Calculated properties

Crystal, Symmetry, Case, Theory, Result
platinum germanide PtGe₂, -, "film with its surfaces parallel to the (110) planes, approximately 11 Å thick, with Ni on the outermost Pt sites", r²SCAN, N(E) within ~0.2 eV of EF 0.345 states/eV per atom
tetragonal Hf₅C₄N (001) surface, I4/m, film 4.6 angstroms in thickness, HSE06, N(E) within ~0.2 eV of EF 0.185 states/eV per atom
LaAuGe, -, "(11-20) film, about 9 Å thick (on the ordered crystal's own axes), with Cu for the outermost Au", r²SCAN, N(E) within ~0.2 eV of EF 0.548 states/eV per atom
tetragonal TiPt₃ intermetallic, I4/mmm, -, r²SCAN, N(E) within ~0.2 eV of EF 0.536 states/eV per atom; avg. Fermi velocity vF 3.789 10⁵ m/s